First-principles data

r2SCAN run on Mg4V6O13 [C2] finished: total magnetic moment per atom = 0.0 μB per atom
r2SCAN run on Fe3Pt2Ni3 [Pmmm], +3% shear strain between [100] and [010] finished: total magnetic moment per atom = 1.6 μB per atom
PBE run on CuCo3 [R-3m] finished: total magnetic moment per atom = 1.2 μB per atom
PBE+D2 run on Ti2MnFe [P4/mmm], (001) in-plane biaxial strain of +2.25%, no out-of-plane cell relaxation finished: total magnetic moment per atom = 0.1 μB per atom
RPBE run on SnReS4 [P3m1] finished: total magnetic moment per atom = 0.1 μB per atom
PBEsol run on half-Heusler IrMnSb, +2.4% strain along the [001] axis, no transverse cell relaxation finished: total magnetic moment per atom = 1.0 μB per atom; vs experiment: unstrained IrMnSb (C1_b half-Heusler, F-43m): saturation moment per atom 1.27 μB
vdW-DF run on Co3Ni4Cu3 [P3m1], (0001) plane strained biaxially by -2% finished: total magnetic moment per atom = 0.6 μB per atom
LDA run on CoPtCu6 [P-6m2], (0001) plane strained biaxially by +1.5% finished: total magnetic moment per atom = 0.2 μB per atom
PBE run on La2RuAlO6 [P4/mmm], at 5 gigapascals (remark: doubtful) finished: total magnetic moment per atom = 0.0 μB per atom
PBEsol run on stannite-type CFTSe, uniaxial strain ε = -1.5% along [110] finished: total magnetic moment per atom = 0.5 μB per atom
PBEsol+U run on TlMnF3 [Pm-3m], +2.25% uniaxial strain along [001] finished: total magnetic moment per atom = 0.0 μB per atom
WC run on MnVAsPb [P3m1] finished: total magnetic moment per atom = 0.7 μB per atom
LDA run on strontium cobalt tungstate (Sr2CoWO6) [Fm-3m] finished: total magnetic moment per atom = 0.3 μB per atom
LAK run on NbMn2Al [Fm-3m], fixed NbRu2Al cell finished: total magnetic moment per atom = 1.3 μB per atom
PBE run on TiTaRuCo [P4mm], (110) in-plane biaxial strain of +3%, no out-of-plane cell relaxation finished: total magnetic moment per atom = 0.4 μB per atom
WC run on ahrensite (iron orthosilicate) finished: total magnetic moment per atom = 1.1 μB per atom
PBE+U run on Cs2AgNi3F12 [R-3m] finished: total magnetic moment per atom = 0.2 μB per atom
r2SCAN run on RhCoPtAl3 [P4mm] finished: total magnetic moment per atom = 0.2 μB per atom
PBEsol run on ReSTe, 2D sheet, fixed NbSTe cell (remark: doubtful) finished: total magnetic moment per atom = 0.0 μB per atom
PBE run on Ca2Co10Bi3 [R3m] finished: total magnetic moment per atom = 1.1 μB per atom
PBE+U run on Sr2Cr4O9F2 [C2/m] finished: total magnetic moment per atom = 0.5 μB per atom
r2SCAN+rVV10 run on MnFe6Pt [P4/mmm] finished: total magnetic moment per atom = 2.5 μB per atom
PBE run on VWSe2Te2 [P3m1] finished: total magnetic moment per atom = 0.1 μB per atom
PBEsol run on Cs3HoBr6 [Fm-3m] finished: total magnetic moment per atom = 0.4 μB per atom